Computed values

AgInSe2 (Pmc21); r²SCAN+rVV10; net magnetic moment μ 0.00 μ_B/atom
Fe2Pt3 (Fdd2); r2SCAN; net magnetic moment μ 1.54 μ_B/atom
VCoGa2 (Pnma); r2SCAN; G 51 GPa; modulus of elasticity 133 GPa
CaMn4O5 (P-1); r²SCAN+U; mean atomic volume 11.5 Å³ per atom
InI3 (P-3); r2SCAN; B0 14 GPa
CuPdO2 (Pmmm); HSE06; formation energy -0.61 eV per atom
Sc4Co2Cd2In3 (P2/m), (1 0 0) facet; r2SCAN; workfunction 4.36 eV
Ba2SnSbN (R3m); HSE06; calculated bandgap 1.43 eV
Sc3ZrN4 (Cmmm), spin-orbit: if heavy; phonons alone in r²SCAN, at 300 K; intrinsic (phonon-limited) resistivity ρe-ph at T = 300 K (r²SCAN plus SOC correction, if any) 11.16 micro-ohm cm; electron λ_mfp (300 K, r2SCAN, any SOC correction applied) 15.9 nm
Mg2Mo3O8 (P63mc); DD-r²SCANH with spin-orbit coupling; calculated bandgap 3.38 eV
La7Mg2N8 (P63/mmc); r2SCAN; mean atomic volume 17.3 Å³ per atom
ZnSc8Ti9N18 (P-31m); r2SCAN; reflectance contrast between polarisations at 633 nm 7 points; average interband ε2 from 800 to 2500 nm 18.0; ⟨σ_abs⟩/V over the 700–1350 nm band for a small sphere in H₂O 22.0 μm² per μm³; ⟨σ_abs⟩/V over the 400–700 nm band for a small sphere in H₂O 15.3 μm² per μm³
NiCu4Al5 (C2/m); anisotropic Eliashberg theory in r²SCAN; Tc (anisotropic Eliashberg, r2SCAN) 0.0 K
CaGe5(P2Se6)3 (P1); r²SCAN+rVV10; G 15 GPa; modulus of elasticity 36 GPa
ZrGeO4 (I41/a); HSE06; calculated direct gap Eg^dir 5.93 eV; calculated band gap with SOC 5.77 eV
LiCr(TeO3)2 (P21), (0 1 1) facet; r²SCAN+U; surface energy σ 0.72 J m⁻²
Cr4Ti5GeO18 (P1); r²SCANh (remark: the magnetic order is undecided); net magnetic moment μ 0.21 μ_B/atom
WSi2O7 (Pa-3); HSE06; calculated bandgap 4.62 eV
NaSrCaGeN3 (C2/c), (1 0 0) facet; r2SCAN; surface energy σ 0.70 J m⁻²
TiSF (Pmmn); r²SCAN+rVV10; maximum on-site magnetic moment 0.39 μ_B; saturation magnetization 0.00 T; energy of the lowest non-ferromagnetic order relative to the ferromagnetic state -29 meV per magnetic atom
Pd5Zn2 (I4/mmm), spin-orbit: if heavy; phonons alone in r²SCAN, at 300 K; intrinsic (phonon-limited) resistivity ρe-ph at T = 300 K (r²SCAN plus SOC correction, if any) 3.78 micro-ohm cm; electron λ_mfp (300 K, r2SCAN, any SOC correction applied) 29.4 nm
CaNb2O6 (Pbcn); r2SCAN; net magnetic moment μ 0.00 μ_B/atom
NaBiW2O8 (P-1); r2SCAN; mean atomic volume 13.4 Å³ per atom
Co4PtGa5 (R-3m); r2SCAN; net magnetic moment μ 0.00 μ_B/atom